DFT results

Task: estimate the r2SCAN result for Hf2FeRh (Fm-3m).
Answer: colour CIELAB (L*) 78, colour CIELAB (a*) -2, colour CIELAB (b*) 7 and colour CIELAB (C*) 7

Q: What does r2SCAN give for Sc4CO3 (Pm-3m)?
A: The interband ε2 (3 eV) is 4.2 and the interband ε2 (5 eV) is 4.6.

Task: estimate the r2SCAN result for Sr4Al5 (P6_3/mmc).
Answer: elastic constant (C11) 77.5 GPa, elastic constant (C12) 17.3 GPa, elastic constant (C13) 19.7 GPa, elastic constant (C33) 64.2 GPa and elastic constant (C44) 22.7 GPa

Task: estimate the r2SCAN result for KGaH4 (P4_2/nmc).
Answer: energy above hull 12 meV/atom, cohesive energy 2.41 eV/atom and density 2.01 g/cm³